Simulation summary

HSE06 hybrid DFT predicts that Mg on the Sc site in YSc₂In₃Se₆ (space group C2/m, monoclinic) has a transition level ε(-1/0) measured from the VBM of 0.00 eV and a transition level ε(-1/0) measured down from the CBM of 0.73 eV.